First-principles data

## c-In2O3, Sn–vacancy defect pair (Sn_In–V_In), charge -1, spin 1/2, on the In site with 6 O at a mean 2.18 Å and the In site with 6 O at a mean 2.19 Å, about C1 symmetry, nucleus: O with 3 In at 2.10 to 2.13 Å, 3.04 Å from the atom with the most spin
HSE results
remark: this charge is never the stable one
¹⁷O A-tensor eigenvalue of smallest magnitude: -2.90 MHz
principal component of A(¹⁷O) with the second-largest magnitude: -2.94 MHz
principal component of A(¹⁷O) with the largest absolute value: -23.1 MHz
core-polarisation term of the isotropic ¹⁷O HFCC: 5.69 MHz